Calculated properties

cubic Rb2AuBr [Fm-3m, cubic] | PET-MAD-S 1.6 (machine-learned potential) | wavenumber of the lowest-lying optical phonon at the Brillouin zone centre (negative if imaginary) 55.71 1/cm
PtAuCuZn [Pmmm] | GGA-PBEsol | wavenumber of the lowest-lying optical phonon at the Brillouin zone centre (negative if imaginary) 93.45 1/cm | total EPC strength λ 0.147 | electronic mean free path ℓ at 300 K 31.46 nm